Simulation summary

| crystal | space group | case | method | remark | isotropic ²⁷Al HFCC [MHz] | b(²⁷Al) = (A_∥ − A_iso)/2 [MHz] |
|---|---|---|---|---|---|---|
| wurtzite aluminum nitride | P63mc, hexagonal | complex formed by Y on the Al site and a N self-interstitial, charge 0, spin 1/2, about Cs symmetry, nucleus: Al with 4 N at 1.90 to 1.92 Å, 2.96 Å from the atom with the most spin | r²SCAN on HSE06 geometries | the isotropic part lacks core polarization | -2.23 | 0.44 |
| θ-alumina | - | complex formed by Hf on the Al site and the Al vacancy, charge -1, spin 1/2, on the Al site with 4 O at a mean 1.77 Å and the Al site with 6 O at a mean 1.93 Å, about Cs symmetry, nucleus: Al with 4 O at 1.75 to 1.79 Å, 4.33 Å from the atom with the most spin, mean of 2 alike | HSE06 hybrid DFT | the isotropic part lacks core polarization | 0.77 | 0.36 |